crystal	space group	method	remark	CuBiSF2–CuSbSF2 mixing energy (Cmcm endmembers as reference) [meV per atom]
Cu2BiSbS2F4	Amm2	HSE06	doubtful: the cell and its end members may not have kept one structure	7.349